Q: What does N12 give for trigonal B$_2$NP (P3m1) (+3% biaxial strain in the (10-10) plane)?
A: The ΔE vs. the undeformed cell is 25.73 meV/atom and the average in-plane stress (tensile positive) is 15.63 GPa.

Q: What does GGA-PBEsol give for tetragonal LiO (P4$_2$/mnm) (-1.6% uniaxial strain along [100])?
A: The ΔE vs. the undeformed cell is -0.014 meV/atom and the applied uniaxial stress (σ > 0 for tension) is 0.030 GPa.

Q: What does GGA-PBEsol give for V2MoO8 (Cmm2) (-1% uniaxial strain along [001])?
A: The ΔE vs. the undeformed cell is 0.194 meV/atom and the applied uniaxial stress (σ > 0 for tension) is -0.501 GPa.

Q: What does r²SCAN give for triclinic KB$_3$S$_5$ (P1) (+2.4% uniaxial strain along [010])?
A: The ΔE vs. the undeformed cell is 4.672 meV/atom and the applied uniaxial stress (σ > 0 for tension) is 2.990 GPa.

Task: estimate the SevenNet-l3i5 (machine-learned potential) result for tetragonal Rb$_2$KTeH (P4/mmm) (+3% uniaxial strain along [100], other dimensions held).
Answer: ΔE vs. the undeformed cell 3.156 meV/atom and applied uniaxial stress (σ > 0 for tension) 0.909 GPa

Task: estimate the r²SCAN result for InGaBP3 (P3m1) (-1% biaxial strain in the (0001) plane).
Answer: ΔE vs. the undeformed cell 2.290 meV/atom and average in-plane stress (tensile positive) -1.869 GPa

Q: What does r²SCAN give for rhombohedral BeZnS$_2$ (R3m) (-0.8% biaxial strain in the (0001) plane)?
A: The ΔE vs. the undeformed cell is 1.399 meV/atom and the average in-plane stress (tensile positive) is -1.502 GPa.

Q: What does SCAN give for trigonal LaPbSbO$_6$ (P312) (-1% biaxial strain in the (11-20) plane)?
A: The ΔE vs. the undeformed cell is 1.524 meV/atom and the average in-plane stress (tensile positive) is -1.747 GPa.

Q: What does BEEF-vdW give for orthorhombic LaGaO3 (Pnma) (+2.4% shear strain between [100] and [010])?
A: The ΔE vs. the undeformed cell is 2.136 meV/atom and the τ is 2.301 GPa.

Q: What does GFN1-xTB (tight binding) give for 4H-Ge (P6$_3$/mmc) (+3.6% biaxial strain in the (11-20) plane, other dimensions held)?
A: The ΔE vs. the undeformed cell is 28.53 meV/atom and the average in-plane stress (tensile positive) is 4.683 GPa.

Task: estimate the GGA-PBEsol result for NaCl-type BaTe (-1.5% biaxial strain in the (001) plane).
Answer: ΔE vs. the undeformed cell 5.860 meV/atom and average in-plane stress (tensile positive) -1.425 GPa

Q: What does GGA-PBEsol give for cubic Sr$_3$CaO$_4$ (Pm$\bar{3}$m) (-1% uniaxial strain along [001])?
A: The ΔE vs. the undeformed cell is 0.983 meV/atom and the applied uniaxial stress (σ > 0 for tension) is -1.848 GPa.

Q: What does AM05 give for cubic Ca$_3$AlO (Pm$\bar{3}$m) (-0.5% uniaxial strain along [110]) (remark: doubtful: the k-mesh, or the interpolation on it, may be too coarse)?
A: The ΔE vs. the undeformed cell is 0.198 meV/atom and the applied uniaxial stress (σ > 0 for tension) is -0.456 GPa.

Task: estimate the r²SCAN result for h-MgO (P63/mmc) (+0.75% biaxial strain in the (11-20) plane).
Answer: ΔE vs. the undeformed cell 0.696 meV/atom and average in-plane stress (tensile positive) 1.531 GPa

Task: estimate the r2SCAN+D3(BJ) result for GeSnS3Te (P3m1) (-1.5% biaxial strain in the (0001) plane) (remark: doubtful).
Answer: ΔE vs. the undeformed cell 4.668 meV/atom

Q: What does optB88-vdW give for orthorhombic TiGeSi$_2$O$_8$ (Immm) (+1.6% biaxial strain in the (001) plane, other dimensions held)?
A: The ΔE vs. the undeformed cell is 10.22 meV/atom and the average in-plane stress (tensile positive) is 10.79 GPa.

Task: estimate the r²SCAN result for cubic WSe$_3$ (Pm$\bar{3}$m) (+1.6% biaxial strain in the (001) plane) (remark: doubtful).
Answer: ΔE vs. the undeformed cell 7.427 meV/atom

Q: What does GGA-PBEsol give for monoclinic InAl$_4$As$_2$Sb$_3$ (Cm) (+2% uniaxial strain along [010], other dimensions held)?
A: The ΔE vs. the undeformed cell is 3.408 meV/atom and the applied uniaxial stress (σ > 0 for tension) is 1.965 GPa.

Task: estimate the r²SCAN result for tetragonal Mg$_5$Se$_2$Te$_3$ (I$\bar{4}$m2) (+0.8% uniaxial strain along [001]).
Answer: ΔE vs. the undeformed cell 0.134 meV/atom and applied uniaxial stress (σ > 0 for tension) 0.178 GPa

Task: estimate the r2SCAN+D3(BJ) result for K2HfTeO6 (Fm-3m) (+2.4% uniaxial strain along [001]).
Answer: ΔE vs. the undeformed cell 7.906 meV/atom and applied uniaxial stress (σ > 0 for tension) 7.972 GPa

Task: estimate the SevenNet-l3i5 (machine-learned potential) result for monoclinic Li$_2$AlGaI$_8$ (C2) (-0.75% uniaxial strain along [001]).
Answer: ΔE vs. the undeformed cell 0.036 meV/atom and applied uniaxial stress (σ > 0 for tension) -0.035 GPa

Q: What does BEEF-vdW give for AgSnGaF6 (P3) (+1.5% biaxial strain in the (0001) plane)?
A: The ΔE vs. the undeformed cell is 1.124 meV/atom and the average in-plane stress (tensile positive) is 1.082 GPa.

Task: estimate the PET-OMat-S (machine-learned potential) result for cubic C (Fd$\bar{3}$m) (-2.4% uniaxial strain along [111]).
Answer: ΔE vs. the undeformed cell 12.39 meV/atom and applied uniaxial stress (σ > 0 for tension) -29.59 GPa

Q: What does PET-OMat-S (machine-learned potential) give for orthorhombic NbMo$_4$Si (Amm2) (+2% uniaxial strain along [001])?
A: The ΔE vs. the undeformed cell is 2.854 meV/atom and the applied uniaxial stress (σ > 0 for tension) is 2.890 GPa.